When V_Al–V_Mo complex in intermetallic Al$_{5}$Mo (R-3c, No. 167) is calculated with RPBE (remark: the same calculation in r2SCAN missed its lab check on diffusion in compounds), the effective formation energy at 300 °C and exact stoichiometry is 1.72 eV.
When hydroxylated rutile SnO2(110), with 4.7 terminal OH and 4.7 bridging OH per nm², after replacing 4.7 OH per nm² by F (periodic surface cell, 1.29 nm² in area) is calculated with r2SCAN+rVV10 (remark: from a provisional projection; sensitive to the slab's thickness), the average F–Sn ICOHP of added F bonded to 1 Sn is -5.31 eV and the ICOBI_avg (F–Sn) for added F with 1 F–Sn bonds is 0.50.
When the decomposition of surface-bound Al(CH$_{3}$)$_{2}$Cl$_{2}$ to surface-bound Al(CH$_{3}$)Cl$_{2}$ and CH$_{3}$ on aluminum-terminated Al$_{3}$Ti(110) is calculated with harmonic transition-state theory on optB88-vdW//rev-vdW-DF2 (remark: the same calculation in rev-vdW-DF2 missed its lab check on barriers), the base-10 logarithm of the forward reaction rate constant in s⁻¹ at 200 °C is 2.1, the base-10 logarithm of the forward reaction rate constant in s⁻¹ at 300 °C is 4.1, the base-10 logarithm of the forward reaction rate constant in s⁻¹ at 400 °C is 5.4 and the log10 of the backward rate constant in site⁻¹ s⁻¹ at 300 °C and unit coverages is 1.6.
We ran HSE06 on r2SCAN geometries on an O atom (bonded to 2 In and 1 Ga; 2.60 Å from the defect) at an O vacancy holding one H (charge -1; as H on metal; the missing O was bonded to 2 In and 2 Ga; nearest metals Ga at 1.8 Å, Ga at 2.3 Å, In at 2.5 Å, Zn at 3.4 Å and In at 3.5 Å) in amorphous InGaZnO$_{4}$ cooled from the melt at 270 K/ps (remark: such values missed their lab check; a learned potential made the glass; the structure isn't a minimum in HSE06; it may ionize in a larger cell; metals trap two of the electrons, and in HSE06 such forms are almost never as stable as charge +1; includes a lasting rearrangement of the glass) and found that its ¹⁷O C_Q is 4.53 MHz.
We ran HSE06-D3(BJ)//r2SCAN+rVV10 on the reaction Mg* + 2 Cl* + H2O(g) → Mg vacancy + MgCl(OH)(g) + HCl(g) at a top Mg atom (originally bonded to 5 Cl) on MgCl$_{2}$ (10-14) (periodic surface cell, 1.56 nm² in area) (remark: r2SCAN+rVV10 missed its lab check on which materials etch) and found that its total reaction energy per atom removed is 4.38 eV.
We ran r2SCAN-D4//ωB97X-D3(BJ) on the gas-phase dissociative ionization e⁻ + Sb(iPr)Cl2 → Sb(iPr)Cl + Cl⁺ + 2 e⁻ (remark: not checked against measurements) and found that its 0 K thermochemical threshold energy is 16.51 eV.
We ran LAK on r2SCAN geometries on an O atom (bonded to 1 In, 2 Ga and 1 Zn at 1.84 to 2.25 Å) in amorphous InGaZnO_x (In/Ga/Zn molar ratio 1/2/1) (undefected host, quenched structure no. 3) (remark: such values missed their lab check; a learned potential made the glass) and found that its ¹⁷O C_Q is 2.42 MHz.
When the etch step HF(g) → F (on 2 Sr) + H (on 1 O) (HF splitting its H-F bond, starting over Sr and O) on bare tetragonal SrTiO3(001), SrO-ended (1.21 nm² cell) is calculated with r2SCAN+rVV10 (remark: not checked against measurements; no saddle was found), the E$_{a}$ from the initial state of the path is 0.00 eV.
We ran HSE06 hybrid DFT on the As–vacancy complex (AsSi–VO) in low quartz (silica) (charge 0, spin 1/2, about C1 symmetry, nucleus: O with 2 Si at 1.62 to 1.63 Å, 1.63 Å from the atom with the most spin) and found that its principal component of A(¹⁷O) with the smallest absolute value is -65.2 MHz, its oxygen-17 hyperfine interaction tensor eigenvalue with the middle absolute value is -66.1 MHz, its ¹⁷O A-tensor eigenvalue of largest magnitude is -82.9 MHz and its core-polarisation term of the isotropic ¹⁷O HFCC is 2.95 MHz.
When wurtzite-structure AlN with 33.3% of its cation sites occupied by Sc ((0001) film, +1% epitaxial strain, one Al$_{32}$Sc$_{16}$N$_{48}$ SQS supercell) is calculated with DFT-LDA (remark: not checked against measurements), the ε$_{11}$^S (static, ⊥ c) is 9.91 and the low-frequency dielectric constant for E ∥ c, clamped cell is 14.93.
We ran HSE06 hybrid DFT on the B–vacancy complex (BSi–VN) in β-silicon nitride (P6$_{3}$/m, No. 176) (charge +1, spin 1/2, on the N site with 3 Si at a mean 1.73 Å, about Cs symmetry, nucleus: B with 3 N at 1.47 to 1.50 Å, part of the defect, 3.67 Å from the atom with the most spin) (remark: this charge is never the stable one; in a test radical the isotropic part was over 25% off the all-electron value) and found that its isotropic hyperfine parameter a for ¹¹B is -0.02 MHz and its ¹¹B anisotropic hyperfine constant b (A∥ = a + 2b) is 0.61 MHz.
We ran PBEsol on r2SCAN+rVV10 geometries on a free-standing (111) slab of monoclinic (P21/c) HfO$_{2}$ with 5 cation layers (ε$_{∥}$ = -1.5% (biaxial), no surface passivation) (remark: not checked against measurements) and found that its specific surface energy (mean of both faces, relative to the equally strained crystal) is 1.34 J/m2, its energy relative to the unstrained bulk monoclinic (P21/c) phase is 414.5 meV per cation, its bulk energy difference ΔE (equally strained parent crystal minus unstrained monoclinic P21/c) is 19.8 meV per cation and its size of the vacuum-level shift from one face to the other is 0.00 eV.
When zinc on a gallium site at an antiphase domain boundary lying on (110) in GaSb (gallium antimonide) (F-43m, No. 216) (defect charge -1, its bulk site taken as zero) is calculated with PBEsol on rescaled r2SCAN geometries (VASP) (remark: not checked against measurements), the site energy ΔE with a coordination shell of 1 Ga and 3 Sb, 1.0 Å from the central plane of the planar defect is 0.164 eV and the relative energy of the site adjacent to 4 antimony atoms at a distance of 3.3 Å from the middle of the fault is -0.021 eV.
We ran LAK on CrB-type molybdenum monoboride (remark: not checked against measurements) and found that its combined area of the spin-up and spin-down Fermi surfaces is 41.7 Å⁻², its ⟨v$_{F}$⟩ is 7.09 ×10⁵ m/s and its density of states at the Fermi level is 0.417 states/(eV atom).
When Ce-doped orthorhombic Pbcn Hf$_{0.5}$Zr$_{0.5}$O$_{2}$ with 6.25% of cation sites doped (σ = 0, single SQS configuration, Hf$_{15}$Zr$_{15}$Ce$_{2}$O$_{64}$) is calculated with DFT (PBEsol), the smallest of the three pseudocubic lattice parameters is 4.987 Å, the intermediate pseudocubic lattice constant is 5.209 Å and the max(a$_{pc}$, b$_{pc}$, c$_{pc}$) is 5.681 Å.
We ran r2SCAN-D4/SMD//B3LYP-D4 on the wet-etch step in which aqueous H$_{3}$PO$_{4}$ breaks the Ga-N bond of [Ga(OH)$_{3}$-NH$_{2}$]⁻ (model cluster for GaN at high pH) (3 extra explicit H2O, [etchant] = 1 M, incoming ligand coordinates to the metal first) (remark: this method missed its lab check; the metal has fewer neighbors than in many solids, so may react far more easily than its film; the metal may hold too few waters; ωB97M-V's barriers on metals are below measured ones) and found that its effective activation Gibbs energy at 25 °C (maximum rise above the lowest preceding minimum, reactants included) is 32.4 kJ mol⁻¹ and its common logarithm of the transition-state theory (TST) rate per bond per second in 1 molar etchant at 25 °C is 7.1.